PtTiO4 (space group I41md), at 600 K by r2SCAN meta-GGA → median MFP of heat-carrying phonons 25 nm, median group velocity of heat-carrying phonons 3.4 km s⁻¹, median τ of heat-carrying phonons 6.3 ps